Simulation summary

Formula & Symmetry & Case & Theory & Remark & γ$_{surf}$ [J m-2] \\
\hline
RuCoSi2 & P21 & (001) surface, 9.1 Å film & DFT (PBE) & doubtful: it includes the strain energy of another functional's geometry & 1.86 \\
(100) ferroelectric orthorhombic hafnia surface & - & 7.8 Å film & MACE-MPA-0+D3(BJ) (machine-learned potential) & - & 1.46 \\